1. Al4W [Cm, #8], Zr_{W} defect (11-fold site), sublattice concentration 1/9: OFR2 DOS within ~0.4 eV of EF 0.309 states/eV per atom
2. Ti2CaO4 [Cmcm, #63], Pd_{Ti} defect, sublattice concentration 1/12: r2SCAN+SOC DOS within ~0.4 eV of EF 0.373 states/eV per atom